Calculated properties

Formula; Symmetry; System; Theory; Calculated direct gap Eg,dir [eV]
PSF3; #31; under 0.5 GPa pressure; r2SCAN+D4; 5.290